DFT results

At the Meep, on r2SCAN with the gap of HSE06 level, Sc2GeTe4 (C2/m) shows an extinction ratio of the wire grid at 193 nm of 11.6 dB and a wire-grid polarizer transmittance at 193 nm of 24 %.

At the Meep, on r2SCAN+U with the gap of HSE06 level, Ga2VO4 (P4_122) (gap: HSE06, wavelength: 193, period: 100, width: 30, height: 150) shows an extinction ratio of the wire grid at 193 nm of 8.5 dB and a wire-grid polarizer transmittance at 193 nm of 60 %.